Formula	Symmetry	Case	Method	Remark	Tensile surface stress averaged over directions [N/m]
Sc4PtZn2Ga	R-3m	(11-20) surface, ending in Sc4PtZn2Ga over Sc4PtZn2Ga	r2SCAN meta-GGA	-	1.6
HoZn2(001) surface	Imma, #74	top layer 2 Zn, then Ho	r2SCAN meta-GGA	-	0.2
Ti3P(001) surface	P4_2/n, #86	top layer Ti, then Ti and TiP	r2SCAN meta-GGA	-	1.1
Pb9O4Br10(100) surface	P4/n, #85	top layer Pb, then Br	r2SCAN+rVV10	-	0.2
diruthenium trisilicide (Ru2Si3)	Pbcn, #60	(010) surface, top layer Ru, then 2 Si and Ru	r2SCAN meta-GGA	-	-0.9
Tm3Al2(101) surface	P4_2/mnm, #136	top layer Tm, then Al	r2SCAN meta-GGA	-	0.9
α-MgPd3(101) surface	-	top layer half a layer of Pd, then Mg, Pd and Pd	r2SCAN meta-GGA	-	1.4
SrNi2Ge2(001) surface	I4/mmm, #139	top layer half a layer of Sr, then Ge	r2SCAN meta-GGA	-	0.6
La2YSi2(100) surface	P4/mbm, #127	top layer La, then Si	r2SCAN meta-GGA	-	0.8
Ta3Sb	Pm-3n	(100) surface, ending in half a plane of Ta over Ta2Sb	r2SCAN meta-GGA	-	2.3
MnTaO4(010) surface	P2/c, #13	top layer 2 O, then Mn	r2SCAN+U	-	0.3
YCr2SiC(112) surface	Cmcm, #63	top layer Cr, then Si	r2SCAN meta-GGA	-	0.6
Sr5YSe6	C2/m	(131) surface, ending in Se over Sr5YSe4	r2SCAN+rVV10	-	0.8
ErBi2O4Br(102) surface	P4/mmm, #123	top layer O, then O and Bi	r2SCAN meta-GGA	4f levels left out	1.0
MnGaSn(101) surface	I4/mmm, #139	top layer half a layer of Mn, then Sn	r2SCAN meta-GGA	-	1.2
famatinite-type Cu3SbSe4(102) surface	-	top layer Se, then Cu3SbSe2	r2SCAN meta-GGA	-	0.5
ScMgPd2Ga2(0001) surface	P-3m1, #164	top layer half a layer of Mg, then PdGa	r2SCAN meta-GGA	-	0.2
V2MnRu(100) surface	P4/mmm, #123	top layer half a layer of V, then MnRu	r2SCAN meta-GGA	-	1.7
Ru2HfSi(111) surface	Fm-3m, #225	top layer half a layer of Hf, then Ru	r2SCAN meta-GGA	-	4.1
Li3In2(10-11) surface	R-3m, #166	top layer Li, then In, Li and In	r2SCAN meta-GGA	-	1.1
Ru2B3(10-11) surface	P6_3/mmc, #194	top layer B, then B and RuB	r2SCAN meta-GGA	-	1.0
NdCuGe2(131) surface	Cmcm, #63	top layer Cu, then Ge	r2SCAN meta-GGA	-	2.1
La2InGe2(110) surface	P4/mbm, #127	top layer half a layer of In, then La	r2SCAN meta-GGA	-	0.7
In2TeS4(110) surface	I4/m, #87	top layer half a layer of Te, then S	r2SCAN+rVV10	-	0.0
PbSe2	C2/m	(111) surface, ending in Se over Se and Pb	r2SCAN+rVV10	-	-0.1
Ba3ScTe5(10-10) surface	P6_3/mcm, #193	top layer Ba, then Te	r2SCAN+rVV10	-	0.1
A15 triniobium aluminide(111) surface	-	top layer half a layer of Al, then 3 Nb	r2SCAN meta-GGA	-	1.1
U4Al7Si5(112) surface	I4/mmm, #139	top layer U4Al7Si5, then U4Al7Si5	r2SCAN meta-GGA	-	0.1
DyNi2P2(001) surface	I4/mmm, #139	top layer half a layer of Dy, then P	r2SCAN meta-GGA	-	1.9
NaMo3Se3(10-10) surface	P6_3/m, #176	top layer Se, then Na	r2SCAN meta-GGA	-	0.0
UCu2Ge2(103) surface	I4/mmm, #139	top layer Cu, then Ge	r2SCAN meta-GGA	-	0.8
Nb2RuPtSn2(101) surface	I-42d, #122	top layer half a layer of NbSn, then Pt, NbSn and Ru	r2SCAN meta-GGA	-	1.6